Ge in place of Al, Ga or In at the interface of In0.5Al0.5P on In0.5Ga0.5P(001), 1.55×10¹⁴ per cm² by HSE => energy change on moving the impurity from the main interface site to the In site in the bulk of In₀.₅Ga₀.₅P 0.00 eV, energy for In-site substitution in the second In₀.₅Ga₀.₅P atomic layer with respect to the main interfacial site 0.00 eV, site energy w.r.t. the main interface site (substituting for In, 1st In₀.₅Al₀.₅P atomic layer) 0.01 eV, energy change on moving the impurity from the main interface site to the In site in the bulk of In₀.₅Al₀.₅P 0.01 eV
ErAu₂ on top of GaAs(001) by r2SCAN with HSE06 band edges (remark: this method failed its lab check; 4f levels left out) => n-type Schottky barrier 0.23 eV, p-type Schottky barrier 1.00 eV
monolayer GaS stacked on monolayer MgPSe₃ by r2SCAN+rVV10 with HSE06 band edges (remark: this method failed a lab check: barrier for holes) => valence-band edge of MgPSe₃ above that of GaS 0.225 eV
P63mc GaN(11-20) on I4/mcm AgAuF4(100) by r2SCAN+rVV10 with HSE06 band edges => valence-band edge of GaN above that of AgAuF₄ -0.35 eV, conduction-band edge of GaN above that of AgAuF₄ 0.55 eV
F-43m CdSe(100) on top of I-42m Cu₂ZnSiTe₄(001) by r2SCAN+rVV10 => ideal work of separation 0.96 J/m^2, shortest nearest-neighbor distance across the interface 2.39 angstrom, interface dipole 0.48 eV
F-43m GaP(110) covered by I-42d CuGaSe₂(110) by r2SCAN+rVV10 (remark: this method missed its lab check) => conduction-band edge of CuGaSe₂ above that of GaP -0.74 eV
I222 Ag₂BaSnS₄(001) on top of P4₂/mmc PtS(101) by r2SCAN+rVV10 => ideal work of separation 0.91 J/m^2, shortest nearest-neighbor distance across the interface 2.33 angstrom, interface dipole -0.46 eV
F-43m CdS(110) on top of I-42d CuAlTe₂(110) by r2SCAN+rVV10 => work of separation W_sep 1.13 J/m^2, distance between the closest film and substrate atoms 2.26 angstrom, interface dipole -0.06 eV
Hf on top of ZnSe(110) by r2SCAN with HSE06 band edges (remark: this method failed a lab check: a barrier's change between two contacts on one III–V crystal; this method failed a lab check: a barrier's change between two nitrides or other such compounds on Si or Ge) => n-type Schottky barrier 0.51 eV, p-type Schottky barrier 1.78 eV
P-4m2 CdZnTe₂(112) [zincblende (110)] covered by I4/mmm Th₂N₂Te(103) by r2SCAN+rVV10 with HSE06 band edges => valence-band edge of Th₂N₂Te above that of CdZnTe₂ -0.18 eV, conduction-band edge of Th₂N₂Te above that of CdZnTe₂ 0.34 eV
a-SiO₂/largely crystalline HfO₂ stack with a dipole layer of TaO_x, 10.9×10¹⁴ cations cm⁻² by r²SCAN (remark: a learned potential made the glass; this method failed its lab check) => threshold-voltage change (ΔVTH) -0.365 V, thickness increase 4.900 angstrom, per-cation energy referenced to the corresponding crystalline oxide 0.232 eV
crystalline Zr3HfN4 on amorphous ZrO2 by r²SCAN (remark: a learned potential made the glass) => vacuum work function of the separated metal slab 2.323 eV, work of separation with slabs frozen at the interface geometry 2.600 J/m^2
ZrSi on top of InP(110) by r²SCAN => energy per unit interface area 0.60 J/m^2
R-3c InBO3(10-14) on P41212 SiO2(001) by r2SCAN+rVV10 with HSE06 band edges => valence-band edge of InBO₃ above that of SiO₂ 0.15 eV, conduction-band edge of InBO₃ above that of SiO₂ -2.65 eV
Fd-3m MgAl₂O₄(110) covered by F-43m BeS(110) by r2SCAN+rVV10 with HSE06 band edges => valence-band edge of BeS above that of MgAl₂O₄ 2.05 eV, conduction-band edge of BeS above that of MgAl₂O₄ -1.14 eV
P42/mnm MgF2(100) on P213 RuSi(100) by r2SCAN+rVV10 => ideal work of separation 0.54 J/m^2, shortest nearest-neighbor distance across the interface 2.26 angstrom, interface dipole 0.14 eV